Crystal; System; Functional; Net spin on the atom (in its Voronoi cell) [electrons]
baddeleyite (zirconium oxide); substitutional Ca on the Zr site complexed with substitutional C on the O site (Ca_Zr–C_O), charge -1, spin 1/2, on the O site with 3 Zr at a mean 2.09 Å, about C1 symmetry, nucleus: Zr with 6 O at 2.05 to 2.31 Å and 1 C at 2.25 Å, 2.25 Å from the atom with the most spin; r2SCAN on HSE06 geometries; 0.017